Simulation summary

1. NbSi₄W(100) (C2/m), 12.1 Å film: DFT-PBE γ_surf 2.08 J m-2